DFT results

TlSn2VCl8 (P-1, #2) was studied in r2SCAN+U+rVV10, where its Curie-Weiss temperature θ_CW equals 0.65 K.